{"formula": "Cs3Bi7Se12", "sg": "Cm", "xc": "r2SCAN+rVV10", "elastic modulus c46 [GPa]": -2.3}
{"formula": "CaY4Sb5", "sg": "Immm", "xc": "r2SCAN+rVV10", "elastic modulus c11 [GPa]": 97.7, "elastic modulus c12 [GPa]": 18.7, "elastic modulus c13 [GPa]": 60.6, "elastic modulus c22 [GPa]": 146, "elastic modulus c23 [GPa]": 18.3, "elastic modulus c33 [GPa]": 97.5}
{"formula": "Mn2SnS4", "sg": "Cmmm", "xc": "r2SCAN", "elastic modulus c11 [GPa]": 89.6, "elastic modulus c12 [GPa]": 36.6, "elastic modulus c13 [GPa]": 29.6, "elastic modulus c22 [GPa]": 103, "elastic modulus c23 [GPa]": 38.8, "elastic modulus c33 [GPa]": 138}
{"formula": "C22H34MnN6O12", "sg": "P-1", "xc": "r2SCAN+rVV10", "elastic modulus c44 [GPa]": 9.6, "elastic modulus c55 [GPa]": 9.9, "elastic modulus c66 [GPa]": 6.7, "elastic modulus c14 [GPa]": 1.3, "elastic modulus c15 [GPa]": -2.9, "elastic modulus c16 [GPa]": 3.2}